DFT results

Task: estimate the r2SCAN, from the optical spectrum result for ReO2F [Imma, #74] (wavelength: 633, thickness: 10).
Answer: conduction-electron plasma energy 5.17 eV

Task: estimate the r2SCAN+rVV10 result for MgGe3Te4 [R3m, #160].
Answer: heat of formation -0.28 eV/atom

Task: estimate the r²SCAN result for Be2ThTe2Se2 [Cccm, #66].
Answer: magnetic moment 0.00 μB/atom

Task: estimate the r²SCAN result for ZrFeAl5 [P4/mmm, #123].
Answer: magnetic moment 0.00 μB/atom